First-principles data

Cd1 Cu1 O2 (space group I-42d) / PBEsol+SOC / density of states within about 0.2 eV of the Fermi level: 0.544 states/eV per atom / largest spin moment on one atom: 0.533 μB / largest orbital moment on one atom, in size: 0.077 μB
Lu3Zr (space group Pm-3m), on the lattice of Sc3Zr / HSE06 / density of states within about 0.2 eV of the Fermi level: 1.003 states/eV per atom / mean Fermi velocity: 2.998 10⁵ m/s
Sc2AuAl (space group P4/mmm) / HSE06 / density of states within about 0.2 eV of the Fermi level: 0.441 states/eV per atom / mean Fermi velocity: 5.415 10⁵ m/s
TiAg (space group Pmma) / LAK / density of states within about 0.2 eV of the Fermi level: 0.705 states/eV per atom / mean Fermi velocity: 3.920 10⁵ m/s / spin polarisation near the Fermi level: -2.97 % / largest spin moment on one atom: 1.078 μB
NbW (space group Cmme) / r2SCAN / density of states within about 0.2 eV of the Fermi level: 0.648 states/eV per atom / mean Fermi velocity: 6.007 10⁵ m/s / Drude plasma energy (mean over directions): 7.122 eV / resistivity times mean free path, ρλ (mean over directions): 7.684 10⁻¹⁶ Ω m² / energy relative to the Cmmm structure: 4.88 meV/atom
MgScIrNi (space group F-43m) / r2SCAN+rVV10 / density of states within about 0.2 eV of the Fermi level: 0.351 states/eV per atom / mean Fermi velocity: 4.227 10⁵ m/s
Co2 Fe1 Ru1 Sc2 Zr2 (space group I4mm), +1.2% (001) biaxial strain / r2SCAN / density of states within about 0.2 eV of the Fermi level: 0.378 states/eV per atom / energy relative to the unstrained cell: 4.774 meV/atom / mean in-plane stress, positive in tension: 3.964 GPa
Al1 Au6 Pd1 (space group I4/mmm) / LDA (VWN) / density of states within about 0.2 eV of the Fermi level: 0.306 states/eV per atom
Mg2AuCu (space group P4/mmm) / r2SCAN+rVV10 / density of states within about 0.2 eV of the Fermi level: 0.272 states/eV per atom / mean Fermi velocity: 11.79 10⁵ m/s
Sn2PbSi (space group I-42d), -2% uniaxial strain along [110] / r2SCAN / density of states within about 0.2 eV of the Fermi level: 0.045 states/eV per atom / energy relative to the unstrained cell: 2.839 meV/atom / uniaxial stress, positive in tension: -1.441 GPa
Fe (space group Fm-3m), at 5 GPa / PBEsol (remark: doubtful) / density of states within about 0.2 eV of the Fermi level: 1.564 states/eV per atom / mean Fermi velocity: 3.845 10⁵ m/s / shear modulus (Hill average): 204.6 GPa / Young's modulus (Hill average): 512.0 GPa / elastic constant C11: 504.5 GPa / elastic constant C12: 262.6 GPa [lab value: Fe (Im-3m) at ambient pressure: Young's modulus = 210 GPa (welded); Fe (α bcc, Im-3m) at ambient pressure: shear modulus = 82 GPa]
YNiHgGe2 (space group I-4m2), +2.25% biaxial strain in the (001) plane / HISS / density of states within about 0.2 eV of the Fermi level: 0.184 states/eV per atom / energy relative to the unstrained cell: 9.611 meV/atom / mean in-plane stress, positive in tension: 3.405 GPa
VPd3 (space group Pm-3m), +0.8% biaxial strain in the (111) plane / r2SCAN+rVV10 (remark: not the ground state) / density of states within about 0.2 eV of the Fermi level: 1.212 states/eV per atom / mean Fermi velocity: 2.385 10⁵ m/s / spin polarisation near the Fermi level: 78.72 % / largest spin moment on one atom: 1.652 μB
PtNiSi (space group P3m1), +3.6% uniaxial strain along [1-100], other dimensions held / HSE06 / density of states within about 0.2 eV of the Fermi level: 0.306 states/eV per atom / energy relative to the unstrained cell: 15.40 meV/atom / uniaxial stress, positive in tension: 9.579 GPa
Mo3 Nb1 (space group Cmcm), keeping the Ta3Nb lattice / r2SCAN / density of states within about 0.2 eV of the Fermi level: 0.485 states/eV per atom
Nb1 Zn3 Zr4 (space group P4/mmm) / HSE06 / density of states within about 0.2 eV of the Fermi level: 0.606 states/eV per atom
NbRu4Mo (space group P-6m2) / LDA+SOC (remark: doubtful: the average over energy may be far from the value at the Fermi level itself, and can even change the other way) / density of states within about 0.2 eV of the Fermi level: 0.490 states/eV per atom
Hf1 N4 Nb2 Ta1 (space group P4mm) / r2SCAN / density of states within about 0.2 eV of the Fermi level: 0.407 states/eV per atom
As1 Cd1 Sb1 Sn1 (space group R3m) / PBEsol / density of states within about 0.2 eV of the Fermi level: 0.080 states/eV per atom / shear modulus (Hill average): 17.17 GPa / Young's modulus (Hill average): 45.72 GPa / elastic constant C11: 80.21 GPa / elastic constant C12: 40.62 GPa / elastic constant C13: 23.77 GPa
Al3 As2 Ga1 N2 (space group P3m1) / SCAN / density of states within about 0.2 eV of the Fermi level: 0.098 states/eV per atom
C1 Ir1 V2 (space group R3m) / r2SCAN-L / density of states within about 0.2 eV of the Fermi level: 0.582 states/eV per atom / mean Fermi velocity: 2.906 10⁵ m/s
Al3 Li1 (space group Cmmm), keeping the ZnAl3 lattice / PBEsol / density of states within about 0.2 eV of the Fermi level: 0.389 states/eV per atom / mean Fermi velocity: 10.71 10⁵ m/s / Drude plasma energy (mean over directions): 9.634 eV / resistivity times mean free path, ρλ (mean over directions): 6.644 10⁻¹⁶ Ω m²
La2Pd2GeAs (space group P-6m2), at 2 GPa / rVV10 / density of states within about 0.2 eV of the Fermi level: 0.620 states/eV per atom
YScSe2 (space group P4/mmm) / r2SCAN / density of states within about 0.2 eV of the Fermi level: 0.572 states/eV per atom / mean Fermi velocity: 6.683 10⁵ m/s / Drude plasma energy (mean over directions): 6.048 eV / Drude plasma energy (in the basal plane): 6.051 eV / Drude plasma energy (along c): 6.040 eV / resistivity times mean free path, ρλ (mean over directions): 10.07 10⁻¹⁶ Ω m²
Au2 In1 Ni1 (space group P4/mmm), keeping the PdAu2In lattice / PBEsol / density of states within about 0.2 eV of the Fermi level: 0.592 states/eV per atom / mean Fermi velocity: 5.053 10⁵ m/s / largest spin moment on one atom: 0.000 μB / Drude plasma energy (mean over directions): 5.681 eV / Drude plasma energy (in the basal plane): 6.033 eV / Drude plasma energy (along c): 4.901 eV
cadmium(II) selenide (CdSe) (space group Fm-3m) / optB86b-vdW / density of states within about 0.2 eV of the Fermi level: 0.333 states/eV per atom / mean Fermi velocity: 3.978 10⁵ m/s
Cd2 Se1 Te1 (space group R-3m) / PBEsol / density of states within about 0.2 eV of the Fermi level: 0.341 states/eV per atom
Co2 Ge2 Sr1 (space group I4/mmm) / PBEsol / density of states within about 0.2 eV of the Fermi level: 0.474 states/eV per atom
Ca2 S3 Y1 (space group P-3m1) / mBEEF / density of states within about 0.2 eV of the Fermi level: 0.231 states/eV per atom
Ga1 Y2 Zn6 (space group P-3m1) / r2SCAN+SOC / density of states within about 0.2 eV of the Fermi level: 0.528 states/eV per atom
Ni3 Rh1 Zn4 (space group P4/mmm) / LDA / density of states within about 0.2 eV of the Fermi level: 0.318 states/eV per atom
Al2 P1 Zr6 (space group P-62m) / LDA / density of states within about 0.2 eV of the Fermi level: 1.072 states/eV per atom